{"compound": "CaDy3Ni6P6O2", "space_group": "Pmma", "method": "r2SCAN meta-GGA", "G [GPa]": 64, "tensile modulus [GPa]": 163}
{"compound": "Nb2ZnAl5", "space_group": "P4/mmm", "system": "(001) surface", "method": "r2SCAN meta-GGA", "surface energy γ [J/m2]": 2.1}
{"compound": "TlAlSiO4", "space_group": "P6_3", "method": "r2SCAN meta-GGA", "formation energy per atom [eV/atom]": -2.7}
{"compound": "TbTeF", "space_group": "P2_13", "method": "r2SCAN meta-GGA", "remark": "4f moments left out", "net spin moment [μB per atom]": 0.0}
{"compound": "Hf3TaN4", "space_group": "Pm-3m", "method": "r2SCAN meta-GGA", "charge-current spin polarization Pj (majority spin positive) [%]": 0.00, "lowest Drude plasma frequency in any crystal direction [eV]": 9.08, "highest Drude plasma frequency along any direction [eV]": 9.08, "ρλ product [10⁻¹⁶ Ω m²]": 6.3, "ρλ figure of merit along the optimum axis [10⁻¹⁶ Ω m²]": 6.3, "ρ0λ along the worst transport axis [10⁻¹⁶ Ω m²]": 6.3}
{"compound": "CsLaTe2", "space_group": "R-3m", "system": "temperature: 600, bands: hse06, doping: 21", "method": "r2SCAN's bands fitted to HSE06's (with spin-orbit coupling)", "HSE06+SOC band gap of the bands used (negative for band overlap) [eV]": 1.91}
{"compound": "SbAs7Cl20", "space_group": "P1", "method": "G₀W₀@r2SCAN, before the exciton", "calculated QP gap Eg (G₀W₀, no e–h interaction) [eV]": 3.54}
{"compound": "La2MgNS2", "space_group": "P-3m1", "method": "r2SCAN+rVV10", "K0 [GPa]": 95}
{"compound": "NaErO2", "space_group": "C2/c", "method": "r2SCAN meta-GGA", "remark": "4f moments left out", "net spin moment [μB per atom]": 0.0}
{"compound": "Si3C", "space_group": "P-4m2", "method": "r2SCAN meta-GGA", "volume per atom [Å³ per atom]": 15}
{"compound": "CsGaBr4", "space_group": "Pna2_1", "system": "(010) face", "method": "r2SCAN meta-GGA", "surface energy γ [J/m2]": 0.1}
{"compound": "AgCuMgGeTe4", "space_group": "I-4", "method": "r2SCAN+rVV10", "K0 [GPa]": 48}